* 4H-silicon carbide, complex formed by substitutional magnesium on the silicon site and a silicon-on-carbon antisite, 4H polytype, charge +3, spin 1/2, on the quasi-cubic site of C and the quasi-cubic site of Si, about Cs symmetry, nucleus: Si with 4 C at 1.88 to 1.93 Å, 2.93 Å from the atom with the most spin: r2SCAN on HSE06 geometries atomic spin population (Voronoi partitioning) 0.015 electrons
* o-hafnium oxide [Pca21], complex formed by substitutional titanium on the hafnium site and substitutional zirconium on the hafnium site, charge -1, spin 1/2, about C1 symmetry, nucleus: Hf with 7 O at 2.05 to 2.26 Å, 3.54 Å from the atom with the most spin: DD-PBE0 on HSE06 geometries (remark: the electron may be partly the host's own) atomic spin population (Voronoi partitioning) 0.000 electrons
* zincblende gallium phosphide [F-43m], substitutional palladium on the gallium site, charge 0, spin 3/2, about Td symmetry, nucleus: P with 1 Pd at 2.36 Å and 3 Ga at 2.36 Å, 2.36 Å from the atom with the most spin, mean of 4 alike: hybrid DFT (HSE06) (remark: the ground state is unsure) atomic spin population (Voronoi partitioning) 0.319 electrons, local s-channel spin population (PAW-sphere projection) 0.015 electrons, p contribution to the site's PAW-sphere spin magnetisation 0.166 electrons, integrated d spin density inside the atomic PAW sphere 0.005 electrons
* alpha-alumina [R-3c], substitutional nickel on the aluminum site, charge -2, spin 1/2, about C1 symmetry, nucleus: Ni with 4 O at 1.97 to 2.24 Å, part of the defect and with the most spin: PBEsol on HSE06 geometries atomic spin population (Voronoi partitioning) 0.900 electrons
* HfZrO4 [Pc], N on O's site next to W on Hf's site, polar orthorhombic phase, Hf and Zr in alternate (001) planes, charge -1, spin 1, on the O site with 2 Hf and 2 Zr at a mean 2.19 Å, about C1 symmetry, nucleus: Hf with 6 O at 2.06 to 2.24 Å and 1 N at 2.19 Å, 3.42 Å from the atom with the most spin: DD-PBE0 on HSE06 geometries atomic spin population (Voronoi partitioning) 0.011 electrons
* wurtzite AlN [P63mc], S on N's site next to Zr on Al's site, charge -1, spin 1/2, about C1 symmetry, nucleus: Zr with 4 N at 2.13 to 2.50 Å and 1 S at 2.42 Å, part of the defect and with the most spin: r2SCAN on HSE06 geometries (remark: the ground state is unsure) atomic spin population (Voronoi partitioning) 0.486 electrons
* hafnon (hafnium silicate), substitutional manganese on the hafnium site, charge -1, spin 2, about C2v symmetry, nucleus: Hf with 8 O at 2.01 to 2.28 Å, 3.64 Å from the atom with the most spin, mean of 2 alike: r2SCAN on HSE06 geometries atomic spin population (Voronoi partitioning) 0.003 electrons
* α-germanium, complex formed by a substitutional tin atom and hydrogen in an interstitial position, at the measured lattice, charge 0, spin 1/2, about C3v symmetry, nucleus: Ge with 4 Ge at 2.45 to 2.46 Å, 9.14 Å from the atom with the most spin, mean of 3 alike: DD-PBE0 on HSE06 geometries (remark: this charge is never the stable one; sensitive to the k-mesh) atomic spin population (Voronoi partitioning) 0.008 electrons
* rutile tin dioxide, substitutional zinc on the tin site, charge -1, spin 1/2, about Cs symmetry, nucleus: Sn with 6 O at 2.00 to 2.13 Å, 2.13 Å from the atom with the most spin: PBEsol on HSE06 geometries atomic spin population (Voronoi partitioning) -0.005 electrons
* zinc-blende GaAs [F-43m], As on Ga's site next to a vacancy of Ga, charge -2, spin 1/2, about Cs symmetry, nucleus: As with 3 Ga at 2.43 to 2.44 Å, 7.84 Å from the atom with the most spin: hybrid DFT (HSE06) atomic spin population (Voronoi partitioning) 0.016 electrons, local s-channel spin population (PAW-sphere projection) 0.004 electrons, p contribution to the site's PAW-sphere spin magnetisation 0.006 electrons
* monoclinic ZrO2 [P21/c], Cl on O's site next to Hf on Zr's site, charge 0, spin 1/2, on the O site with 3 Zr at a mean 2.09 Å, about C1 symmetry, nucleus: Zr with 7 O at 2.03 to 2.32 Å, 4.02 Å from the atom with the most spin: PBEsol on HSE06 geometries atomic spin population (Voronoi partitioning) 0.035 electrons
* zincblende indium phosphide [F-43m], substitutional gallium on the phosphorus site, charge +3, spin 1/2, about Cs symmetry, nucleus: In with 3 P at 2.51 to 2.56 Å and 1 Ga at 2.78 Å, 2.78 Å from the atom with the most spin, mean of 2 alike: r2SCAN on HSE06 geometries (remark: this charge is never the stable one) atomic spin population (Voronoi partitioning) 0.129 electrons